{"compound": "Bi24V2O41", "space_group": "P222", "method": "r2SCAN meta-GGA", "volume [Å³ per atom]": 16}